With r²SCAN+rVV10 with HSE06 band edges, we obtain for Fm-3m LaTe(100) on C2/c CaAl4O7(100) (remark: this method failed a lab check: a barrier's change between two metals on one substrate) an n-type SBH of 0.29 eV and a p-type SBH of 5.59 eV.